DFT results

## La4GaTe3 (P2/c)
r2SCAN+rVV10 results
ρ_calc: 6.25 g cm⁻³
E_compound − E_competing phases: 9 meV/atom
cohesive energy: 4.99 eV/atom
DOS(EF): 0.38 per eV per atom

## Ga₂CuAsTe₂ (I4̄m2, tetragonal)
r2SCAN+rVV10 results
ρ_calc: 5.81 g cm⁻³
E_compound − E_competing phases: 17 meV/atom
cohesive energy: 3.37 eV/atom

## Lu4Hf2C4O (P-3m1)
r²SCAN results
magnetic moment per atom: 0.00 μ_B/atom

## Sn₂Ca₂SeS₃ (I4/mmm, tetragonal), face: (0 0 1)
r2SCAN+rVV10 results
contribution of {001} to the surface area of the equilibrium crystal shape (ECS): 15 %

## rhodium silicide (P6₃/mmc, hexagonal)
r²SCAN results
bulk modulus K: 201 GPa

## VHf₄C₄N (C2/m, monoclinic)
a learned potential, on a structure that the potential relaxed and DFT didn't results
mean atomic volume of the structure optimised with a machine-learned potential and not with DFT: 11.64 Å³/atom
energy of formation ΔEf from a machine-learned interatomic potential at the geometry optimized with that potential rather than DFT: -1.113 eV/atom
MLIP energy above competing phases (MLIP-relaxed structure, no DFT relaxation): 87 meV/atom

## Sn₂CaSr₂O₇ (Cmc2₁, orthorhombic)
r2SCAN+rVV10 results
magnetic moment per atom: 0.00 μ_B/atom

## gallium monoxide (P6₃/mmc, hexagonal)
rev-vdW-DF2 results
ΔEf: -1.53 eV/atom

## AlBa₂B₄O₉Cl (P4₂nm, tetragonal)
r²SCAN results
shear elastic modulus: 34 GPa
Young's modulus: 87 GPa

## AcTe₃ (Cmcm, orthorhombic)
vdW-DF-cx results
ρ_calc: 7.59 g cm⁻³
E_compound − E_competing phases: 0 meV/atom
DOS(EF): 0.24 per eV per atom

## OsSi2P4 (Cm)
r²SCAN results
volume per atom: 16.4 Å³/atom

## Ba3BeO4 (R-3c), (0001) surface
r2SCAN+rVV10 results
remark: about 1.1 eV less on a face of like energy
semilocal ionisation potential IP = E_vac − EV: 3.56 eV
electron affinity (semilocal DFT): 0.32 eV

## Sn₂AlPd₂NiHf₃Li (Imm2, orthorhombic)
r²SCAN results
volume per atom: 18.2 Å³/atom

## GaMn₄B₄ (Immm, orthorhombic)
r²SCAN results
maximum magnetic moment on an individual atom: 2.73 μB
saturation magnetic polarisation Js: 1.40 T
Fermi-level spin polarization magnitude: 15 %
energy by which FM order is favored over the best competing order: 5 meV per magnetic atom

## silver(I) iodide (P3̄m1, trigonal), (0001) slab
r2SCAN+rVV10 results
ionization potential: 5.94 eV

## HgK₂Te (P4/mmm, tetragonal)
G₀W₀@r2SCAN (with r2SCAN's spin-orbit coupling added) results
minimum vertical band gap from one-shot GW with spin-orbit coupling: 2.19 eV
calculated G0W0+SOC direct–fundamental gap difference: 0.11 eV